Calculated properties

A defect pair of Hf-site Nb and Hf-site Ba in monoclinic hafnium oxide was studied in PBE0 (remark: the host may rearrange around Ba_Hf–Nb_Hf(+1)), where its (+/-) defect level above the top of the valence band equals 1.77 eV. Zn-site Cu in smithsonite (zinc carbonate) in R3̄c was studied in r2SCAN with HSE06 band edges, where its (0/-) defect level above the top of the valence band equals 3.42 eV and its (0/-) defect level below the bottom of the conduction band equals 2.40 eV.